DFT results

Formula	System	Functional	Remark	ΔE for moving the solute from its most stable bulk Rh site to the segregation site (negative = downhill) [eV]
Ta grain-boundary diffusion in fcc Rh along the Σ5 (210)[001] symmetric tilt boundary	-	DFT-PBEsol	the same calculation in r2SCAN missed its lab check	-0.12
Ar diffusion along the coincidence interface of Rh(111) with Ti-terminated TiN(111)	matched at 16:13 surface cells, rotated by 13.9°, TiN strained by -0.4% and -0.4%	DFT-r2SCAN	this method missed its lab check; an idealized interface	-0.89
Mn diffusion along the coincidence interface of Rh(111) with Al-terminated α-Al2O3(0001)	matched at 3:1 surface cells, rotated by 30°, Al2O3 strained by -2.2% and -2.2%	RPBE	the same calculation in r2SCAN missed its lab check; an idealized interface; the cell's two interfaces act on each other across the thin layer	-0.20